First-principles data

| formula | system | theory | remark | lowest-energy charge state when the Fermi level lies at the monolayer WSe2 valence-band edge [e] | ground-state defect charge q with ε_F at the monolayer WSe2 conduction-band minimum [e] |
|---|---|---|---|---|---|
| an O vacancy near the interface of amorphous Al2O3 on monolayer WSe2 | 1.7 Å into the amorphous Al2O3 from interface 1, at a site bonded to 3 Al | HSE06+D3(BJ) | one site in one model; shallow levels aren't counted; a lower structure may be missing | 2 | 0.00 |